DFT results

| formula | space group | method | remark | enthalpy of formation [eV/atom] |
|---|---|---|---|---|
| As2Bi4SSe3 | Cm | r²SCAN+D4 | doubtful: it includes the strain energy of another functional's geometry | -0.3 |
| HfSe6Zr2 | P-31m | r²SCAN | doubtful: it includes the strain energy of another functional's geometry | -1.6 |
| CsK3BeBi2 | R3m | r²SCAN | - | -0.4 |
| AgBeCuGeSe4 | I-4 | vdW-DF3-opt2 | - | -0.3 |